Compound  Symmetry  System  Method  max. long-lived d moment (PM state) [μB]  Highest instantaneous on-site magnetic moment of the d electrons [μB]
Ni2GaSi  P4/mmm  Zn substituting for Ni, 1 in 16  PBEsol+DMFT  0.031  0.952